Simulation summary

An ordered monolayer of the phosphonic acid C6H7O3P (R-PO(OH)2 → RPO3H* + ½ H2, R = phenyl) on adsorbate-free Ta(110) surface (grafting density 3.72 molecules/nm², 2 per simulation cell) was studied in BEEF-vdW on rev-vdW-DF2 geometries (remark: this kind of calculation missed its lab check; such changes were mostly too negative), where its work-function modification Δϕ due to the coating equals -2.55 eV. The reaction O(surface) + 2 HBr(g) → 2 Br(surface) + H2O(g) on reconstructed, initially clean β-Ga2O3(010) slab with 2 Br substituted for each of 0.7 O atoms per nm² (cell area 1.37 nm²) was studied in r2SCAN+rVV10 (remark: not checked against measurements; a rebuilt layer, which a real surface needn't reach), where its cumulative average reaction energy up to this coverage, starting from zero equals -3.38 eV. Substitutional F in cubic diamond (carbon) (net magnetization 1 μB (q = +2), 0 μB (q = +1)) was studied in DD-r2SCAN (remark: may be a broken-symmetry spin state; such barriers missed their lab check, and real ones can be far lower), where its classical hole trapping barrier from configuration-coordinate potential energy curves, defect charge +1 before capture equals 0.01 eV and its Marcus barrier for hole capture in charge state +1 equals 0.00 eV. Within ωB97M(2)//PBE0-D3(BJ), the gas-phase reaction GaCl3(PMe3) → GaCl3 + PMe3 (remark: this method missed its lab check) is found to have a reaction enthalpy for bond cleavage at 298 K of 147.0 kJ/mol.